Within scalar-relativistic ωB97M-V, the isolated neutral Sc–Pd diatomic system (lowest-energy electronic solution found, head-on encounter, energy as E<sub>CM</sub>) (remark: not checked against measurements) is found to have an internuclear separation at closest approach for E = 1000 eV of 0.592 Å and an internuclear separation at closest approach for E = 3000 eV of 0.4052 Å.